First-principles data

When the (10-11) surface of Sc3Zr2N4 (R-3m) (5.5 Å film) is calculated with PBEsol, the workfunction is 3.5 eV.
When the (001) surface of Ca4Sn2N (I41/amd) (7.2 Å film) is calculated with LDA, the workfunction is 3.0 eV.
When the (110) face of Zr4RuRh (P4/mmm) (film thickness 6.9 Å) is calculated with PBEsol, the workfunction is 3.8 eV.
We ran PBEsol on a (100)-oriented slab of IrCuZnGa (~10 Å thick, outermost Cu replaced by Au) and found that its workfunction is 4.7 eV.
When the (110) face of Pt5Pd (P4/mmm) (film thickness 5.9 Å) is calculated with LDA, the workfunction is 5.9 eV.
We ran PBEsol on the (010) surface of TaPd2 (Immm) (5.8 Å film) and found that its workfunction is 4.5 eV.
When the (100) surface of MnGe2 (I4/mcm) (11.7 Å film) is calculated with optB86b-vdW, the workfunction is 4.7 eV.
We ran r2SCAN on the (10-10) face of Sc3PtGa2Al3 (P-62m) (film thickness 11.5 Å) and found that its workfunction is 3.7 eV.
When the (110) surface of MnFeCoPd (P4mm) (5.8 Å film) is calculated with HSE06 (remark: doubtful: the cells may be in different spin or electronic states, so their differences needn't come from the stated change), the workfunction is 4.2 eV.
We ran r2SCAN on the (100) face of Ti2Pd3 (Cmcm) (film thickness 14.1 Å) and found that its workfunction is 4.8 eV.
We ran MGGAC on the (11-20) face of ordered Hf0.5Ti0.5Ni (R-3m) (film thickness 6.2 Å) and found that its workfunction is 4.1 eV.
When a (100)-oriented slab of Au2Cu8Ge (about 13 Å thick, orientation given in the ordered crystal's axes, with silver in place of the outermost gold) is calculated with r2SCAN, the workfunction is 4.7 eV.
We ran PBEsol on a (110) film of MnFeAl2 (about 8 Å thick, with Co for the outermost Fe) and found that its workfunction is 4.7 eV.
We ran PBEsol+D3(BJ) on a (110)-oriented slab of CaCuBi (film thickness ~9 Å) and found that its workfunction is 3.2 eV.
When a (110) film of Hf2ZnIn (about 8 Å thick) is calculated with LDA, the workfunction is 3.8 eV.
When the (10-10) face of TaWN (P31m) (film thickness 4.5 Å) is calculated with optB88-vdW, the workfunction is 4.2 eV.
We ran PBEsol+SOC on the (100) surface of TaCo2Al5 (I4/mmm) (3.9 Å film) and found that its workfunction is 4.5 eV.
We ran rMS-RPBEl on the (001) face of Ti2MoGe6 (C222) (film thickness 6.7 Å) and found that its workfunction is 3.9 eV.
When the (110) surface of V4W3Cr (P4/mmm) (10.7 Å film) is calculated with PBEsol, the workfunction is 4.9 eV.
When the (100) face of La3Ni2N3P2 (I4/mmm) (film thickness 7.5 Å) is calculated with vdW-DF3-opt2, the workfunction is 3.2 eV.
We ran TM on the (11-20) surface of HgSbAs (R3m) (3.9 Å film) and found that its workfunction is 4.5 eV.
When the (110) face of NbRh2Al3 (P4/mmm) (film thickness 10.4 Å) is calculated with r²SCAN+SOC, the workfunction is 4.6 eV.
We ran HSE06 on a (10-10) film of AuCu5 (about 12 Å thick ({11-20} on the underlying hexagonal axes), with Ni for the outermost Cu) (remark: doubtful) and found that its workfunction is 4.3 eV.
When the (001) surface of Mo4AlS8 (I-4m2) (4.8 Å film) is calculated with LDA, the workfunction is 5.0 eV.
When the (11-20) surface of Cu3Al4 (R-3m) (7.0 Å film) is calculated with optB88-vdW, the workfunction is 4.3 eV.
We ran LDA on the (100) face of MgLaCu2Al (I-4m2) (film thickness 4.1 Å) and found that its workfunction is 3.2 eV.
We ran r²SCAN+rVV10 on the (110) face of HfTiMnRh (P4mm) (film thickness 4.4 Å) (remark: doubtful) and found that its workfunction is 4.2 eV.
When the (11-20) surface of AgZnGa (P3m1) (5.8 Å film) is calculated with r2SCAN, the workfunction is 4.1 eV.
We ran PBEsol on the (110) face of orthorhombic PdGe (film thickness 4.5 Å) and found that its workfunction is 4.8 eV.
When the (001) face of Ba2Pb (Pnma) (film thickness 21.2 Å) is calculated with vdW-DF-cx, the workfunction is 2.9 eV.
We ran rev-vdW-DF2 on the (11-20) face of LaPt4CuGa2 (R-3m) (film thickness 4.2 Å) and found that its workfunction is 4.8 eV.
When a (100)-oriented slab of Sc5SbSe5 (about 12 Å thick, orientation given in the ordered crystal's axes, with aluminum in place of the outermost scandium) is calculated with r2SCAN, the workfunction is 5.4 eV.